Calculated properties

| Formula | Case | Functional | Remark | Reaction energy before product desorption, relative to the separated reactants [eV] | Reaction energy between isolated reactants and isolated products [eV] | Product desorption energy [eV] |
|---|---|---|---|---|---|---|
| a-HfO2 (6.7 OH/nm²) | reaction O-H* + Ru(acac)3 → O-Ru(acac)2* + Hacac (Ru(acac)3 = tris(acetylacetonato)ruthenium), 2.39 nm² of surface per supercell | HSE06-D3(BJ)//r2SCAN+rVV10 | not checked against measurements; one patch of a glass that a learned potential made | -1.01 | -0.76 | 0.25 |